Crystal  System  Functional  Remark  log10 of the per-collision reaction probability at 100 °C in the high-pressure limit  log10 of the per-collision reaction probability at 200 °C in the high-pressure limit  log10 of the per-collision reaction probability at 300 °C in the high-pressure limit  log10 of the per-collision reaction probability at 400 °C in the high-pressure limit
gas-phase reaction Hf(MeCp)2(CH3)2 + SiH3NHSiH3 → Hf(N(SiH3)2)(MeCp)2(CH3) + CH4  second reactant: a molecular model of an imide bridge; surface modeled: silicon nitride  transition-state theory with Eckart tunneling on ωB97M-V//ωB97X-D3(BJ)  not checked against measurements  -16.4  -14.7  -13.6  -12.7